DFT results

Q: What does r2SCAN+rVV10 give for an interstitial iron atom (Fe_i) in zinc-blende InP (space group F-43m, No. 216)?
A: The shortest Fe–P bond length, q = +2 is 2.45 Å and the shortest Fe–P bond length, q = +1 is 2.42 Å.